DFT results

At the LDA level, the (11-20) surface of In2Al3As4Sb (R3m) (8.4 Å film) shows an ionization energy of 5.22 eV.
According to LDA, the (11-20) facet of ordered In0.5Ga0.5Sb0.5As0.5 (P3m1) (8.5 Å thick layer) has an ionization energy of 5.05 eV.
At the rSCAN level, the (10-10) surface of Cu2InGaO4 (P-3m1) (13.6 Å film) shows an ionization energy of 5.11 eV.
At the PBE level, the (010) facet of Na3Ag2Cl5 (sodium silver chloride) (Immm) (8.3 Å thick layer) shows an ionization energy of 5.13 eV.